{"formula": "the aqueous cleavage of the Si-O bond of Si(OSiH3)F2-OSiH3 (a cluster model of SiO2) by H2SO4", "case": "3 further explicit waters, etchant at 1 mol/L, its parts already together, associative path", "xc": "B3LYP-D4/C-PCM", "remark": "this method missed its lab check", "Gibbs free energy at 25 °C of the upper point relative to the lower point (points taken from the ωB97M-V barrier) [kJ mol⁻¹]": 65.8}
{"formula": "gas-phase dissociative electron attachment e⁻ + AlH(SMe) → AlH⁻ + SMe", "xc": "PBE0-D3(BJ)//ωB97X-D3(BJ)", "remark": "not checked against measurements", "thermochemical onset at 0 K [eV]": 2.18}
{"formula": "monoclinic gallia", "case": "C-vacancy pair (CO–VO), charge -2, on the O site with 3 Ga at 1.84 to 1.94 Å and the O site with 4 Ga at 1.87 to 2.07 Å, atom: C with 4 Ga at 1.87 to 1.96 Å, part of the defect", "xc": "r2SCAN ΔSCF", "remark": "such values missed their lab check", "initial-state contribution to the C 1s core-level shift relative to interstitial C in charge state +4 [eV]": -10.31}
{"formula": "Si(001)-(2×1):H surface, apart from the reacting sites", "case": "reaction SiH2Cl* → SiH* + HCl(g) (elimination from an adsorbed fragment; the group's Cl leaves with one of its own H atoms) at the two atoms of one dimer (Si-SiH2Cl and Si-H), 2.36 nm² simulation cell", "xc": "transition-state theory on rev-vdW-DF2//r2SCAN+rVV10", "remark": "not checked against measurements", "log10 kIS→TS (k in s⁻¹, IS = start of the path) at 400 °C": -5.6, "log10 kIS→TS (k in s⁻¹, IS = start of the path) at 600 °C": -1.1, "log10 kIS→TS (k in s⁻¹, IS = start of the path) at 800 °C": 1.7, "log10 kIS→TS (k in s⁻¹, IS = start of the path) at 1000 °C": 3.6}